Computed values

[r2SCAN+rVV10] silicon (111) with a full monolayer of CH3, one on each top-layer atom, etch step (*Si)3Si(CH3) + HF(g) → (*Si)3SiF + CH4(g) (HF replacing CH3), A_cell = 1.15 nm² (remark: not checked against measurements): reactant adsorption energy (negative if bound) = -0.16 eV, E_rxn (non-interacting products minus non-interacting reactants) = -1.43 eV, ΔE (separated reactants → adsorbed products) = -1.54 eV, desorption energy E_des of the volatile product = 0.11 eV